| crystal | space group | method | result |
|---|---|---|---|
| Li4AgGe | Cmcm | DFT-r2SCAN | nearest-neighbour spacing d(Li–Li) 2.46 Å; closest Ag–Ge contact distance 2.66 Å |
| LaNiP2 | I-4m2 | DFT-r2SCAN | closest Ni–P contact distance 2.30 Å; nearest-neighbour spacing d(P–P) 2.30 Å; closest La–Ni contact distance 3.03 Å |
| trigonal BiSbTe<sub>2</sub> | P3m1 | r²SCAN+rVV10 | closest Bi–Sb contact distance 2.98 Å; closest Sb–Te contact distance 3.00 Å; closest Bi–Te contact distance 3.04 Å |
| Cs4OsO6 | R-3c | DFT-r2SCAN | closest Os–O contact distance 1.86 Å; closest Cs–O contact distance 2.91 Å |
| Rh8Sn | I4/mmm | DFT-r2SCAN | nearest-neighbour spacing d(Rh–Rh) 2.65 Å; closest Rh–Sn contact distance 2.76 Å |
| tetragonal Na<sub>4</sub>PuO<sub>5</sub> | I4/m | r²SCAN+U | closest Pu–O contact distance 2.00 Å; closest Na–O contact distance 2.33 Å |
| TlTaTeO6 | P312 | DFT-r2SCAN | closest Te–O contact distance 1.94 Å; closest Ta–O contact distance 2.00 Å; closest Tl–O contact distance 2.88 Å |
| tetragonal LaMgBi<sub>2</sub> | P4/mmm | r²SCAN+rVV10 | closest La–Bi contact distance 3.38 Å; closest Mg–Bi contact distance 3.38 Å |
| AgSeO3 | P21/m, monoclinic | r²SCAN+rVV10 | closest Se–O contact distance 1.69 Å; closest Ag–O contact distance 2.30 Å |
| AlTi3S6 | P-1 | DFT-r2SCAN | closest Ti–S contact distance 2.39 Å; closest Al–S contact distance 2.40 Å |
| monoclinic LaSe<sub>2</sub>F | Pm | r²SCAN+rVV10 | nearest-neighbour spacing d(Se–Se) 2.38 Å; closest La–F contact distance 2.41 Å |
| monoclinic Ba<sub>3</sub>IrIn | P2<sub>1</sub>/c | DFT-r2SCAN | nearest-neighbour spacing d(Ir–Ir) 2.51 Å; closest Ir–In contact distance 2.74 Å; closest Ba–Ir contact distance 2.90 Å; closest Ba–In contact distance 3.55 Å |